The H–Li complex (H_i–Li_Ga) in β-gallia (C2/m, monoclinic) (charge +1, spin 1, on the Ga site with 4 O at a mean 1.84 Å, about Cs symmetry, nucleus: H with 1 O at 0.97 Å, part of the defect, 3.39 Å from the atom with the most spin) was studied in DD-PBE0 on HSE06 geometries, where its isotropic hyperfine constant a of the ¹H nucleus equals -0.25 MHz, its ¹H dipolar hyperfine coupling T (A∥ = a_iso + 2T) equals 1.12 MHz and its ∫(ρ↑ − ρ↓) dV over the atom's Voronoi cell equals 0.000 electrons.